Computed values

gaseous As(NEtMe)2, name: bis(ethylmethylamido)arsenic / ωB97M-V//ωB97X-D3(BJ) (remark: not checked against measurements) / EA_ad 0.88 eV
gaseous Rh(hfac), name: (hexafluoroacetylacetonato)rhodium / B2GP-PLYP-D3(BJ)//ωB97X-D3(BJ) (remark: not checked against measurements; a ground state's spin is unsure; this method's vertical and adiabatic electronic energies are in an impossible order, so at least one is poor) / EA_ad 1.41 eV
gaseous BMe(acac), name: (acetylacetonato)(methyl)boron / ωB97M-V//ωB97X-D3(BJ) (remark: not checked against measurements; the ion is at best metastable) / EA_ad -0.07 eV